Calculated properties

Q: What does PET-MAD-S 1.6 (machine-learned potential) give for rhombohedral CsRb2Ag3BiSb (R3m, #160)?
A: The volume is 35.6 Å³ per atom.